Simulation summary

formula; system; theory; remark; ¹¹⁵In NMR quadrupolar coupling parameter C_Q [MHz]
low-density non-crystalline InGaZnO4 (mass density 4.75 g/cm³); "In atom (bonded to 5 O; to 6 O without the defect; 3.03 Å from the defect) at an O vacancy (charge +2; the missing O was bonded to 3 In and 1 Ga; nearest metals In at 2.4 Å, In at 2.6 Å, Ga at 2.7 Å, In at 3.0 Å and Zn at 3.6 Å)"; LAK on r²SCAN geometries; "such values missed their lab check, which had only other elements; a learned potential made the glass; the structure isn't a minimum in HSE06; includes a lasting rearrangement of the glass"; 366